Compound	Symmetry	Theory	Reflectance trough wavelength [nm]	Reflectivity at the bottom of the spectral dip [%]
Ti4MnIr5	P4/mmm	r²SCAN	730	48
Sc5Pd6Ga	Immm	r²SCAN	410	28
monoclinic Na₂HfSnSe₄ (sodium hafnium tin selenide)	P2/m	r²SCAN+rVV10	450	24
orthorhombic BaZnIn₂Sn intermetallic	Imm2	r²SCAN	550	58
orthorhombic RbYAuTe₃ (rubidium yttrium gold telluride)	Cmcm	r²SCAN+rVV10	680	14
tetragonal Ba₄NTe₂	I4/mmm	r²SCAN+rVV10	700	8
AgGa	Pmmn	r²SCAN	490	73
tetragonal ScIr₄Al₃ intermetallic	P4/mmm	r²SCAN	640	41
orthorhombic Mg₆Ni₂Sn intermetallic	Immm	r²SCAN	570	63
tetragonal TiV₄Mo₃ intermetallic	P4/mmm	r²SCAN	420	54
tetragonal Ca₂Zn₄Ga₃Ge (calcium zinc gallium germanide)	P-4m2	r²SCAN	570	53
tetragonal Sr₂CuAu₃Ga₄ intermetallic	P-4m2	r²SCAN	740	64